DFT results

Cu2 Sb1 Te2 (P63/mmc, hexagonal), recoil-free γ-ray resonance absorption by antimony-121
functional: r2SCAN+rVV10
δ(Sb) relative to InSb: -3.64 mm/s
Sb quadrupole coupling constant: -8.37 mm/s
Vzz at the Sb nucleus: 19.1 ×10²¹ V/m²
Sb-site field-gradient asymmetry parameter: 0.00

S6 Sb1 Y3 (Cmc21, orthorhombic), recoil-free γ-ray resonance absorption by antimony-121
functional: r2SCAN
δ(Sb) relative to InSb: -7.12 mm/s
Sb quadrupole coupling constant: 3.72 mm/s
Vzz at the Sb nucleus: -8.48 ×10²¹ V/m²
Sb-site field-gradient asymmetry parameter: 0.22

MoFeSb (molybdenum iron antimonide) (F-43m, cubic), recoil-free γ-ray resonance absorption by antimony-121
functional: r2SCAN
δ(Sb) relative to InSb: 3.07 mm/s
Sb quadrupole coupling constant: 0.00 mm/s

V6AlSb (vanadium aluminum antimonide) (Pm-3, cubic), recoil-free γ-ray resonance absorption by antimony-121
functional: r2SCAN
δ(Sb) relative to InSb: 3.27 mm/s
Sb quadrupole coupling constant: 0.00 mm/s

Ti3Pt4Bi2Sb2 (I-42m), 121Sb Mössbauer spectrum
functional: r2SCAN
δ(Sb) relative to InSb: 1.88 mm/s
Sb quadrupole coupling constant: 3.50 mm/s
Vzz at the Sb nucleus: -7.97 ×10²¹ V/m²
Sb-site field-gradient asymmetry parameter: 0.02

Li3 O4 Sb1 (P2/c, monoclinic), recoil-free γ-ray resonance absorption by antimony-121
functional: r2SCAN
δ(Sb) relative to InSb: 7.87 mm/s
Sb quadrupole coupling constant: -2.84 mm/s
Vzz at the Sb nucleus: 6.47 ×10²¹ V/m²
Sb-site field-gradient asymmetry parameter: 0.43

Bi1 Ge1 O6 Sb1 (P312, trigonal), recoil-free γ-ray resonance absorption by antimony-121
functional: r2SCAN
δ(Sb) relative to InSb: 7.95 mm/s
Sb quadrupole coupling constant: -2.17 mm/s
Vzz at the Sb nucleus: 4.94 ×10²¹ V/m²
Sb-site field-gradient asymmetry parameter: 0.00

CoSnSb (cobalt tin antimonide) (F-43m, cubic), recoil-free γ-ray resonance absorption by antimony-121
functional: r2SCAN
δ(Sb) relative to InSb: 0.09 mm/s
Sb quadrupole coupling constant: 0.00 mm/s

O4 Sb1 Ta1 (Pna21, orthorhombic), recoil-free γ-ray resonance absorption by antimony-121
functional: r2SCAN
δ(Sb) relative to InSb: -5.44 mm/s
Sb quadrupole coupling constant: 14.97 mm/s
Vzz at the Sb nucleus: -34.1 ×10²¹ V/m²
Sb-site field-gradient asymmetry parameter: 0.27

As2 Ba1 Pd4 Sb1 (P4/mmm, tetragonal), recoil-free γ-ray resonance absorption by antimony-121
functional: r2SCAN
δ(Sb) relative to InSb: 1.36 mm/s
Sb quadrupole coupling constant: -2.23 mm/s
Vzz at the Sb nucleus: 5.09 ×10²¹ V/m²
Sb-site field-gradient asymmetry parameter: 0.00

Ba2 Ge3 Pd4 Sb1 (P-4m2, tetragonal), recoil-free γ-ray resonance absorption by antimony-121
functional: r2SCAN
δ(Sb) relative to InSb: 0.17 mm/s
Sb quadrupole coupling constant: 9.39 mm/s
Vzz at the Sb nucleus: -21.4 ×10²¹ V/m²
Sb-site field-gradient asymmetry parameter: 0.00

Ge1 Rh2 Sb1 (P21/m, monoclinic), recoil-free γ-ray resonance absorption by antimony-121
functional: r2SCAN
δ(Sb) relative to InSb: 1.19 mm/s
Sb quadrupole coupling constant: 5.59 mm/s
Vzz at the Sb nucleus: 12.7 ×10²¹ V/m²
Sb-site field-gradient asymmetry parameter: 0.98

As3 Sb1 Te4 Y8 (R-3m, rhombohedral), recoil-free γ-ray resonance absorption by antimony-121
functional: r2SCAN+rVV10
δ(Sb) relative to InSb: 1.69 mm/s
Sb quadrupole coupling constant: -0.49 mm/s
Vzz at the Sb nucleus: 1.11 ×10²¹ V/m²
Sb-site field-gradient asymmetry parameter: 0.00

ScNiSb (P63/mmc), 121Sb Mössbauer spectrum
functional: r2SCAN
δ(Sb) relative to InSb: 2.20 mm/s
Sb quadrupole coupling constant: -2.21 mm/s
Vzz at the Sb nucleus: 5.04 ×10²¹ V/m²
Sb-site field-gradient asymmetry parameter: 0.00

YAuSb (yttrium gold antimonide) (P3m1, trigonal), recoil-free γ-ray resonance absorption by antimony-121
functional: r2SCAN+rVV10
δ(Sb) relative to InSb: 1.39 mm/s
Sb quadrupole coupling constant: 1.80 mm/s
Vzz at the Sb nucleus: -4.12 ×10²¹ V/m²
Sb-site field-gradient asymmetry parameter: 0.00

Os1 Sb1 Te1 (P21/c, monoclinic), recoil-free γ-ray resonance absorption by antimony-121
functional: r2SCAN
δ(Sb) relative to InSb: 0.25 mm/s
Sb quadrupole coupling constant: -13.81 mm/s
Vzz at the Sb nucleus: 31.5 ×10²¹ V/m²
Sb-site field-gradient asymmetry parameter: 0.25